Simulation summary

Rh(Me-amd)(CO)2 adsorbed on Rh(111) precovered with 10.2 O per nm² (1.57 nm² cell, Me-amd: N,N'-dimethylacetamidinate) was studied in rev-vdW-DF2 (remark: this method missed its lab check on clean surfaces), where its adsorption energy (negative if bound) equals -1.79 eV.
Within RPBE//rev-vdW-DF2, CH3CH2I adsorbed on a (111) iridium surface already carrying 3.1 acetylacetonate groups per square nanometer (1.61 nm² cell, acac: acetylacetonate) (remark: the same calculation in rev-vdW-DF2 missed its lab check on clean surfaces; the layer has a lower arrangement that the search missed; the search may have missed a lower arrangement of the layer) is found to have an adsorption energy (negative if bound) of 0.12 eV.
Within RPBE-D3//r2SCAN+rVV10, NH2 on As-S-dimer-terminated GaAs(100) with (2×2) periodicity (not dissociated, surface concentration 0.78E14 cm-2) (remark: not checked against measurements; a bond of the surface opens) is found to have an adsorption energy (negative if bound) of -1.66 eV.
Within r2SCAN+rVV10, WCl5 adsorbed on α-cristobalite SiO2(101) with 4.9 F per nm² (coverage 0.61 per nm², intact) (remark: not checked against measurements) is found to have an adsorption energy (negative if bound) of -0.50 eV.
NH3 on Al/Ni-terminated NiAl(110) with 6.4 preadsorbed NH per nm² (0.94 nm² surface supercell) was studied in rev-vdW-DF2 (remark: this method missed its lab check on clean surfaces; the surface itself rearranges), where its adsorption energy (negative if bound) equals -0.59 eV and its change in adsorption energy from the clean surface (positive if weaker) equals 0.29 eV.
Within optB88-vdW//rev-vdW-DF2, MoH2Cp2 adsorbed on Mo(321) precovered with 10.8 H per nm² (1.67 nm² surface supercell) (remark: the same calculation in rev-vdW-DF2 missed its lab check on clean surfaces; an adsorbate's ring lies on the surface, and has nearly left its metal) is found to have an adsorption energy (negative if bound) of -2.66 eV.
Within optB88-vdW//rev-vdW-DF2, tmeda adsorbed on Si-terminated NiSi2(111) precovered with 5.2 Cl per nm² (1.15 nm² cell, tmeda: tetramethylethylenediamine) (remark: the same calculation in rev-vdW-DF2 missed its lab check on clean surfaces) is found to have an adsorption energy (negative if bound) of -1.61 eV and a change in adsorption energy from the clean surface (positive if weaker) of -0.02 eV.
adsorbed CH3 on Al-terminated RuAl(100) carrying 14.9 pre-adsorbed F per nm² (1.07 nm² surface supercell) was studied in optB88-vdW//rev-vdW-DF2 (remark: the same calculation in rev-vdW-DF2 missed its lab check on clean surfaces; the surface itself rearranges), where its adsorption energy (negative if bound) equals -0.95 eV and its change in adsorption energy from the clean surface (positive if weaker) equals 1.44 eV.
Within rev-vdW-DF2//r2SCAN+rVV10, SiMe2(NMe2)2 adsorbed on amorphous HfO2 with 6.7 F per nm² (not dissociated, surface concentration 0.84E14 cm-2) (remark: not checked against measurements; one small patch, and a learned potential made the glass; the surface is metastable, as it has a lower form) is found to have an adsorption energy (negative if bound) of -1.61 eV.
Within HSE06-D3//r2SCAN+rVV10, C2H4 adsorbed at the hydroxylated (111) facet of bixbyite-structured Y2O3 bearing 3.1 bridging OH groups per nm² (not dissociated, surface concentration 0.52E14 cm-2) (remark: not checked against measurements) is found to have an adsorption energy (negative if bound) of -0.54 eV.
Within r2SCAN+rVV10//rev-vdW-DF2, SiH4 on Co/Si-terminated CoSi(100) with 4.3 preadsorbed PF3 per nm² (1.17 nm² surface supercell) (remark: the same calculation in rev-vdW-DF2 missed its lab check on clean surfaces; the slab's lower magnetic state isn't used) is found to have an adsorption energy (negative if bound) of -1.21 eV.
atomic Br on Si-terminated TaSi2(10-12) with 15.7 Si per nm² preadsorbed (1.53 nm² surface supercell) was studied in rev-vdW-DF2 (remark: this method missed its lab check on clean surfaces; the surface itself rearranges; the layer rearranges into a lower form than its reference; the layer has a lower arrangement that the search missed; the layer is metastable), where its adsorption energy (negative if bound) equals -3.23 eV.
BCl3 on the rutile GeO2 (110) surface, bare (not dissociated, surface concentration 0.93E14 cm-2) was studied in RPBE-D3//r2SCAN+rVV10 (remark: not checked against measurements; depends on the slab's thickness; at best metastable, as a reacted form is lower in r2SCAN+rVV10), where its adsorption energy (negative if bound) equals -0.47 eV.
SiF2(ads) on bare cubic-phase TaN(100), distorted (not dissociated, surface concentration 0.65E14 cm-2) was studied in r2SCAN+rVV10 (remark: this method missed its lab check; the thin slab distorts; the surface is metastable, as it has a lower form; a bond of the surface opens), where its adsorption energy (negative if bound) equals -5.04 eV.
HfCp(NMe2)3 adsorbed on bare β-Si3N4(0001) (not dissociated, surface concentration 0.67E14 cm-2) was studied in ωB97M-V//r2SCAN+rVV10 (remark: not checked against measurements; partly dissociated, with a bond stretched by over 18%; the surface is metastable, as it has a lower form; at best metastable, as a reacted form is lower in r2SCAN+rVV10), where its adsorption energy (negative if bound) equals -6.46 eV.
Within RPBE//rev-vdW-DF2, atomic F adsorbed on Si-terminated Mo3Si(110) precovered with 17.7 F per nm² (1.35 nm² cell) (remark: the same calculation in rev-vdW-DF2 missed its lab check on clean surfaces; the surface itself rearranges; the layer rearranges into a higher form than its reference, and a lower one may exist) is found to have an adsorption energy (negative if bound) of -3.24 eV and a change in adsorption energy from the clean surface (positive if weaker) of 1.45 eV.